According to r2SCAN on HSE06 geometries, manganese on the gallium site in InGaZnO4 [P2/m, monoclinic] (Ga and Zn ordered in rows, charge +1, spin 3/2, about Cs symmetry, nucleus: Ga with 4 O at 1.88 to 1.90 Å, 3.15 Å from the atom with the most spin) (remark: the isotropic part lacks core polarization; in a test radical the isotropic part was over 25% off the all-electron value) has a Fermi contact term for ⁶⁹Ga of 16.5 MHz and a ⁶⁹Ga anisotropic hyperfine parameter b (A∥ = a + 2b) of 1.16 MHz. According to r2SCAN+rVV10, perovskite SrTiO3 ((001) film clamped to the lattice of SrNbO3, space group Ima2) (remark: not checked against measurements) has a relative contribution of O orbitals to the VB edge of 0.97, a Ti contribution to the conduction band minimum of 0.91 and an O contribution to the conduction band minimum of 0.07. According to r2SCAN meta-GGA, tetragonal (P42/nmc) ZrO2 with Sr on 3.12% of the cation sites and compensating vacancies on 1.56% of the O sites (clamped to the polar phase's (111) plane at -2% biaxial strain, in its own lowest orientation, one quasi-random Zr31SrO63 cell) (remark: not checked against measurements; the tetragonal cell is distorted, and is tetragonal only on average) has a ⟨ε_∞⟩ of 4.95. At the r2SCAN+rVV10 level, one H2 molecule on free-standing monolayer 1H-MoS2 with one S vacancy in the upper face (dissociated and chemisorbed) (remark: one such state, which may not be the lowest) shows a net spin moment of 0.00 Bohr magnetons.